DFT results

B for Si in the film (site 10, with 6 Ti and 1 Si as neighbours) at a contact of amorphous Ti0.50Si0.50 on Si, sample 17 was studied in r²SCAN (our DFT code, on VASP's structure), where its segregation energy from the bulk equals -0.68 eV and its shift of the electron barrier equals 0.01 eV.
Within HSE06 (VASP, unrelaxed, k points: 2), P for Si in the film (site 9, with 6 Ti and 3 Si as neighbours) at a contact of amorphous Ti0.50Si0.50 on Si, sample 1 is found to have a segregation energy from the bulk of -0.97 eV and a shift of the electron barrier of 0.012 eV.
Si₀.₅Ge₀.₅ contacted by amorphous Ti₀.₅₀(Si,Ge)0.50 (wide sample 6) with As in place of Ge at site 6 of plane 4 (neighboring atoms: 2 Ge, 2 Si) was studied in r²SCAN (VASP, unrelaxed), where its segregation energy from the bulk equals -0.6 eV and its shift of the electron barrier equals -0.460 eV.
Within HSE06 + spin-orbit coupling, Sb for Si in plane 3 (site 4, with 4 Si as neighbours) at a contact of amorphous Ti0.50Si0.50 on Si, sample 15 is found to have a segregation energy from the bulk of -0.79 eV and a shift of the electron barrier of -0.520 eV.
Within r²SCAN (VASP, unrelaxed, spin orbit: False), In for Ge in plane 3 (site 3, with 2 Ge and 2 Si as neighbours) at a contact of amorphous Ti0.50(Si,Ge)0.50 on Si0.5Ge0.5, sample 10 is found to have a segregation energy from the bulk of -0.47 eV and a shift of the electron barrier of 0.392 eV.
Within r²SCAN (VASP, relaxed, k points: 4), sample 7 of the Ga-doped amorphous Ti₀.₅₀(Si,Ge)0.50 contact on Si₀.₅Ge₀.₅ (dopant replacing Si at film site 11, next to 7 Ti and 2 Si) is found to have a segregation energy from the bulk of -0.12 eV, a shift of the electron barrier of 0.035 eV and a volume added by the dopant of 2.20 Å³.
Within HSE06 + spin-orbit coupling, substitutional Se on the Si site (site 1, 3 Ge and 1 Si neighbors) in the film of an amorphous Ti₀.₅₀(Si,Ge)0.50 contact on Si₀.₅Ge₀.₅ (wide sample 6) is found to have a segregation energy from the bulk of -1.99 eV and a shift of the electron barrier of -0.191 eV.
sample 1 of the contact of amorphous Ti₀.₅₀Si₀.₅₀ on silicon with Si replaced by Ga at plane 5, site 2 (4 Si neighbours) was studied in HSE06 + spin-orbit coupling, where its segregation energy from the bulk equals -0.81 eV and its shift of the electron barrier equals 0.856 eV.